Computed values

| Crystal | Space group | Case | Functional | Remark | Surface energy [J/m²] | experiment |
|---|---|---|---|---|---|---|
| zinc-blende aluminium phosphide(110) slab | No. 216 | d<sub>slab</sub> = 7.7 Å | DFT-LDA | - | 1.1 | - |
| zinc-blende gallium(III) nitride(110) slab | No. 216 | d<sub>slab</sub> = 4.8 Å | PET-OMAD-S (machine-learned potential) | - | 1.9 | - |
| MgZn<sub>3</sub>O<sub>4</sub>(010) slab | No. 8 | d<sub>slab</sub> = 8.1 Å | DFT-LDA | doubtful: it includes the strain energy of another functional's geometry | 1.5 | - |
| strontium hafnium oxide(100) slab | No. 62 | d<sub>slab</sub> = 8.7 Å | SevenNet-0 (machine-learned potential) | - | 1.2 | - |
| AgAl | P-6m2 | (11-20) surface, 8.9 Å film | PBE+D3(BJ) | doubtful: it includes the strain energy of another functional's geometry | 1.3 | - |
| AgCuPdSn(100) slab | No. 31 | d<sub>slab</sub> = 6.8 Å | MS2 | doubtful: it includes the strain energy of another functional's geometry | 1.1 | - |
| InGaAlN<sub>3</sub>(010) slab | No. 8 | d<sub>slab</sub> = 14.7 Å | DFT-LDA | doubtful: it includes the strain energy of another functional's geometry | 2.0 | - |
| MoRu(11-20) slab | No. 187 | d<sub>slab</sub> = 5.5 Å | GGA-PBEsol | - | 3.0 | - |
| MnCoSi(100) slab | No. 62 | d<sub>slab</sub> = 11.2 Å | BLYP | doubtful: it includes the strain energy of another functional's geometry | 1.8 | - |
| chalcopyrite-type ZGP(110) slab | - | d<sub>slab</sub> = 7.8 Å | GGA-PBE | - | 0.7 | - |
| Ti2RuCu | P4/mmm | (110) surface, 4.3 Å film | r2SCAN meta-GGA | - | 2.0 | - |
| TaVC2 | P4/mmm | (110) surface, 8.6 Å film | GGA-PBEsol | - | 1.6 | - |
| Cu<sub>2</sub>HfP<sub>2</sub>(0001) slab | No. 164 | d<sub>slab</sub> = 12.1 Å | RPBE | doubtful: it includes the strain energy of another functional's geometry | 0.6 | - |
| Mg3Zn2O5 | Immm | (010) surface, 6.4 Å film | MACE-MPA-0 (machine-learned potential) | - | 0.8 | - |
| Pb<sub>2</sub>OFCl(110) slab | No. 67 | d<sub>slab</sub> = 8.0 Å | GGA-PBE | - | 0.3 | - |
| bcc wolfram(110) slab | - | d<sub>slab</sub> = 13.4 Å | r2SCAN meta-GGA | doubtful: it includes the strain energy of another functional's geometry | 3.5 | W (Im-3m): mean surface energy = 2.8 J/m² (solid-vapor surface) |